Pt<sub>2</sub>Pd<sub>2</sub>Fe<sub>3</sub>Mn in P4mm, #99, under uniaxial strain of -1.2% in the [001] direction / PBE / net spin moment 1.76 μ_B/atom